DFT results

Crystal	Symmetry	Case	Theory	Remark	Result	experimental value
VCu2SeO3	Cm	-	OFR2	-	density of states within about 0.2 eV of the Fermi level 0.293 states/eV per atom; spin polarisation near the Fermi level -47.04 %; largest spin moment on one atom 0.271 μB	-
Al2SiO5	Cmcm	-	GGA-PBEsol	-	bulk modulus 222 GPa	Al2SiO5 (sillimanite, Pnma): bulk modulus = 171.37 GPa (single crystal, 298 K, adiabatic, Hill average from single-crystal elastic constants, Brillouin scattering)
tetragonal CaTiO3	I4/mcm	+1.5% uniaxial strain along [110], other dimensions held	r2SCAN+D3(BJ)	doubtful	electron effective mass 0.83 electron masses	-
ordered LaCuAl0.5Ga2.5	Amm2	-	HSE	-	volume 19.3 Å³ per atom	-
SnCoCd2	P6_3/mmc	-	MS-PBEl	doubtful: it includes the strain energy of another functional's geometry	formation energy 0.10 eV per atom	-
Cr4UC4	I4/m	-	HSE	-	formation energy 0.25 eV per atom	-
Y6As2SbBi3	C2/m	-3% uniaxial strain along [100]	PET-MAD-S 1.6 (machine-learned potential)	-	energy relative to the unstrained cell 10.08 meV/atom; uniaxial stress, positive in tension -3.858 GPa	-
CClN	R3m	-	r2SCAN+D3(BJ)+SOC	-	electron effective mass 1.04 electron masses	-
ordered In0.875Ga0.125P0.625Sb0.375	R3m	-	r²SCAN	-	lattice constant a 4.306 Å; lattice constant c 84.75 Å; density 5.101 g/cm³; mean distance to the nearest neighbour 2.572 Å; shortest distance from Ga to its first shell of neighbours 2.365 Å; longest distance from Ga to its first shell of neighbours 2.645 Å	-
ordered ScAs0.5Sb0.5	P4/mmm	P2/m order with 67% unlike pairs	RPA@r2SCAN	-	energy relative to the R-3m order 52.01 meV/atom	-
alpha-WO3	P4/ncc	+3.6% uniaxial strain along [100], other dimensions held	B3LYP	-	theoretical smallest direct gap 1.960 eV	unstrained WO3 (P21/c): smallest direct gap = 3.5 eV (direct optical gap, photoelectrochemical)
Al4Ni3Pt	Im-3m	-	GGA-PBEsol	-	Poisson's ratio (Hill average) 0.341; longitudinal speed of sound in a polycrystal 5.761 km/s; transverse speed of sound in a polycrystal 2.829 km/s; elastic Debye temperature 407.7 K	-